Calculated properties

compound & system & functional & remark & free-surface segregation energy (substitutional, bulk CoSi reference, solute on the CoSi fracture face, negative = binding) [eV] \\
\hline
Mn replacing Si at the commensurate interface of B20 CoSi(001) with O-terminated α-quartz SiO$_{2}$(0001) & areal solute density 1/1.54 nm⁻², commensurate 8:7 surface cells, θ = 0°, ε(SiO$_{2}$) = 2.9%, 1.8% & DFT-r2SCAN & not checked against measurements; an idealized interface, with no sites tried inside the SiO2; the partner has distorted; r2SCAN probably overstates its magnetism; the host has moments that may be an artifact; the interface was relaxed in a higher electronic state; the fracture surfaces are metastable; the conductor would break within itself first; the bare oxygen-rich face may have a lower form & -0.97 \\
Cl_Co at the CSL interface between B20-type CoSi(001) and Ti(0001) & one solute per 1.15 nm² of interface, lattice-matched at 6:15 surface cells with a 0° twist, mismatch strain of 3.4% and -0.5% taken up by Ti & DFT-r2SCAN & not checked against measurements; an idealized interface, with no sites tried inside the Ti; the partner has distorted; r2SCAN probably overstates its magnetism; a lower, rearranged form isn't counted; the host has moments that may be an artifact; the interface was relaxed in a higher electronic state; the conductor would break within itself first & -7.78 \\